Calculated properties

- m-HfO₂, Y incorporated on the Hf sublattice paired with C incorporated on the O sublattice, charge +3, at a 3-fold site of O, C1 symmetry, local vibrational mode: the highest of 2, mainly a stretch of O-C: RPBE at r²SCAN's lattice (remark: its lab check passed, but had no case like this) wave number within the harmonic approximation 1336 cm^-1
- wurtzite-phase ZnO in which sulfur occupies 4.17% of the anion positions, supercell of Zn₄₈O₄₆S₂, σ_ij = 0 for all components: r²SCAN+rVV10 mass density 5.700 g/cm^3, effective polar phonon wavenumber perpendicular to c 397 cm^-1, c-axis effective polar phonon wavenumber 377 cm^-1
- InGaZnO₄ (amorphous, low density, 5.24 g/cm³), O atom (neighbours Ga at 1.92 Å (which has 4 O), In at 2.16 Å (4 O), In at 2.37 Å (6 O), Zn at 2.37 Å (4 O); 2.19 Å from the defect) at an O vacancy (charge +2; the missing O was bonded to 1 In and 2 Ga; nearest metals Ga at 1.9 Å, Ga at 2.0 Å, In at 2.6 Å, In at 3.0 Å and Zn at 3.5 Å): HSE06 on r²SCAN geometries (remark: such values missed their lab check; a learned potential made the glass) C_Q(¹⁷O) -4.03 MHz, quadrupolar asymmetry parameter η_Q 0.47
- Nb₂N [P3̄1m], Al in solid solution, element-rich limits at μ_i = μ_i(pure element) or where a vacancy formation energy reaches zero, other compounds neglected: optB86b-vdW on r²SCAN geometries (remark: the same calculation in r2SCAN missed its lab check) Q (V_Nb mechanism, equilibrium, Nb-rich, from the most stable site) 5.98 eV, activation energy for Nb-vacancy-mediated diffusion at equilibrium under N-rich conditions, referenced to the most stable site 4.40 eV
- bare Ru(0001) slab, reaction [C4H9O3P]H* + HfCp(NMe2)3 → [C4H9O3P]Hf(C5H5)(NMe2)2* + HNMe2 (HfCp(NMe2)3 = (cyclopentadienyl)tris(dimethylamido)hafnium) at a full inhibitor layer of butylphosphonic acid (bound by BuPO3H2 → PC4H10O3* + ½ H2; 5.7 per nm²), less one molecule per cell,, 1.57 nm² supercell: r²SCAN+rVV10 (remark: an unconfirmed saddle; the reference layer relaxed to a lower form) partial charge of the reacting O atom at the transition state from Bader analysis -1.55 e, partial charge of the reacting H atom at the transition state from Bader analysis 0.44 e, partial charge of the reacting Hf atom at the transition state from Bader analysis 2.38 e, partial charge of the reacting N atom at the transition state from Bader analysis -1.17 e
- intact Ga–O bond near the amorphous HfO₂/amorphous InGa₃Zn₂O₈ interface, 1.6 Å into the amorphous InGa3Zn2O8 from interface 2, total charge 0, reaction: among the atoms of Ga-O + H2, a step that breaks Ga-O, In-O, In-O, Hf-O, Hf-H and H-H and forms In-H, O-Hf and O-H: r²SCAN+rVV10 (remark: one path at one site in one model; the reactants have a lower arrangement; the products have a lower arrangement; not checked against measurements) ΔE_rxn 1.04 eV
- heavily P-doped Si₃Ge (P-4m2, doping level 1.5×10²¹ cm⁻³, 4.17% of Si replaced), ordered alloy, periodic array of neutral dopants, site beside 4 Si, at the undoped r2SCAN lattice, site symmetry -42m, no spin-orbit coupling: LAK on r²SCAN geometries (remark: the same calculation in HSE06 missed its lab check; another form is close in energy, and other methods may prefer it) theoretical shift in bandgap energy from the undoped to the doped crystal (host-like band edges) 0.058 eV
- AlCl3F adsorbed on Al-terminated Al3Ti(110): optB88-vdW//rev-vdW-DF2 (remark: the same calculation in rev-vdW-DF2 missed its lab check; some starts fell apart, so it may be short-lived) energy of formation from Al(s), HCl(g), HF(g) and H₂(g) -6.91 eV